Q: What does DFT (r2SCAN) give for As substituting for Si at the coincidence interface of C54 TiSi2(001) with Si-terminated 3C-SiC(111) (1 solute per 0.59 nm², 3:7 surface-cell coincidence, twist 10.7°, SiC strain 1.6% and 1%, axes set so that a < b < c) (remark: not checked against measurements; an idealized interface, with no sites tried inside the SiC; includes a transfer of charge that parted faces wouldn't have)?
A: The free-surface segregation energy from a substitutional site in bulk TiSi2 (negative if bound) (solute on the SiC fracture surface) is -0.52 eV.